First-principles data

At the DFT-PBEsol level, an isolated sheet of PtTeSe4 shows an E_vac − E_VBM of 5.05 eV.
According to DFT-PBEsol, a (110)-oriented surface of SrSbS2I (P2_1/m, No. 11) (16.8-Å-thick slab) has an E_vac − E_VBM of 5.81 eV.